Calculated properties

Task: estimate the r²SCAN result for a neutral N interstitial in TaNb8 (I4/mmm) (27-atom cell) (remark: doubtful).
Answer: N(E) within ~0.4 eV of EF 1.134 states/eV per atom